Computed values

HSE06-D3(BJ)//r²SCAN+rVV10 predicts that the etch step (*O)2SiF2 + CF2(g) → (*O)SiF2-CF2-*O (CF2 inserting into the Si-O back bond) on F-terminated α-quartz SiO2(0001) (9.7 F/nm²) (supercell cross-section 1.44 nm²) (remark: not checked against measurements) has an E_ads of the reactant (negative if bound) of -0.19 eV and a reaction energy ΔEr (product relative to isolated reactants) of -0.60 eV.
HSE06-D3(BJ)//r²SCAN+rVV10 gives the etch step (*Si)2(*SiI)SiI + I2(g) → (*Si)(*SiI)SiI2 + *SiI (I2 breaking the Si-Si back bond) on Si(100)(2×1) with two I atoms per dimer (one on each Si) (supercell cross-section 1.18 nm²) (remark: not checked against measurements; includes the strain of a crowded layer) an E_ads of the reactant (negative if bound) of -0.41 eV.